MnGaAlSe4 (R3m), sheet, 2 layers by PBE+D3(BJ) → DOS within ~0.2 eV of E_F 0.256 states/eV per atom, DOS spin polarization near E_F 21.05 %, maximum site-projected spin moment 4.001 μ_B
Pt₃Se₅S (R3), 2D sheet, N = 3 layers by PBE+D3(BJ) (remark: doubtful) → DOS within ~0.2 eV of E_F 0.154 states/eV per atom
ThSbTe (P4/nmm) by r2SCAN meta-GGA → DOS within ~0.2 eV of E_F 0.439 states/eV per atom
ScNbS₄ (P2/m), 2D sheet, N = 3 layers by DFT (PBEsol) → DOS within ~0.2 eV of E_F 0.129 states/eV per atom
SrCa5 (C2/m), (100) surface, 9.7 Å film by DFT (PBEsol) → DOS within ~0.2 eV of E_F 0.929 states/eV per atom
full-Heusler TiFe₂Sn by DFT-LDA → DOS within ~0.2 eV of E_F 0.274 states/eV per atom, mean carrier speed at the Fermi energy 1.631 10⁵ m/s
ReRu (10-10) surface (R-3m), 6.3 Å thin film by vdW-DF-C09 → DOS within ~0.2 eV of E_F 0.990 states/eV per atom
ordered Zr₀.₅Ti₀.₅Si (010) surface (P2₁/m), 5.5 Å thin film by DFT-LDA → DOS within ~0.2 eV of E_F 0.542 states/eV per atom
PdNi2 (P-3m1), (10-10) surface, 4.6 Å film by r2SCAN meta-GGA → DOS within ~0.2 eV of E_F 0.956 states/eV per atom, DOS spin polarization near E_F -67.95 %, maximum site-projected spin moment 1.018 μ_B
L12 hafnium trialuminide by DFT (PBEsol) → DOS within ~0.2 eV of E_F 0.445 states/eV per atom
HfTiN (100) surface (Cmmm), 3.5 Å thin film by DFT (PBEsol) → DOS within ~0.2 eV of E_F 0.734 states/eV per atom
SnGe₅ (Imm2) by WC (remark: doubtful) → DOS within ~0.2 eV of E_F 0.025 states/eV per atom
InCu₃O₂ (R-3m) by DFT (PBEsol) → DOS within ~0.2 eV of E_F 0.076 states/eV per atom, G_H 9.81 GPa, Young's modulus (Voigt–Reuss–Hill average) 27.85 GPa, single-crystal elastic constant C11 76.61 GPa, single-crystal elastic constant C12 40.65 GPa, single-crystal elastic constant C13 51.19 GPa
Pd₂InSb, (100)-oriented film, ~8 Å thick, indexed on the ordered crystal's axes by WC → DOS within ~0.2 eV of E_F 0.449 states/eV per atom
IrPt₄ (001) surface (I4/m), 3.9 Å thin film by PW91 → DOS within ~0.2 eV of E_F 1.563 states/eV per atom
NbMn (10-10) surface (R-3m), 4.3 Å thin film by DFT (PBE) (remark: doubtful) → DOS within ~0.2 eV of E_F 1.572 states/eV per atom
ordered W₀.₅Mo₀.₅N (Imm2) by DFT (PBE) → DOS within ~0.2 eV of E_F 0.534 states/eV per atom, mean carrier speed at the Fermi energy 5.763 10⁵ m/s
C40 niobium disilicide (0001) surface, 6.6 Å thin film by DFT (PBEsol) → DOS within ~0.2 eV of E_F 0.890 states/eV per atom
PtNiSi₂ (100) surface (Pmn2₁), 7.0 Å thin film by rVV10 → DOS within ~0.2 eV of E_F 0.434 states/eV per atom
VNiF (R3m), (11-20) surface, 6.6 Å film by DFT (PBE) → DOS within ~0.2 eV of E_F 0.977 states/eV per atom
RuPd2NiGe2 (P-4m2), (001) surface, 19.5 Å film by DFT (PBE) → DOS within ~0.2 eV of E_F 0.914 states/eV per atom
WGeSi, (100) film, about 8 Å thick by DFT (PBEsol) → DOS within ~0.2 eV of E_F 0.545 states/eV per atom
ω-Zr (P6/mmm), (0001) surface, 8.3 Å film by DFT (PBEsol) → DOS within ~0.2 eV of E_F 1.467 states/eV per atom
LaNi₂P₂ (100) surface (I4/mmm), 5.9 Å thin film by DFT (PBEsol) (remark: doubtful: this method may have relaxed the cell to another structure than the given one) → DOS within ~0.2 eV of E_F 0.717 states/eV per atom